Crystal; Space group; System; Method; Remark; Isotropic component of the boron-11 hyperfine interaction [MHz]; ¹¹B anisotropic hyperfine constant b (A∥ = a + 2b) [MHz]; CQ(¹¹B) [MHz]; Atomic spin population (Voronoi partitioning) [electrons]
h-boron nitride; P6_3/mmc, #194; nearest-neighbor N(B)–B(N) pair, at the measured lattice, charge -1, spin 1/2, about C1 symmetry, nucleus: B with 2 N at 1.38 to 1.47 Å and 1 B at 1.60 Å, 1.6 Å from the atom with the most spin; PBEsol on HSE06 geometries; this charge is never the stable one; -3.30; 14.0; 2.70; 0.216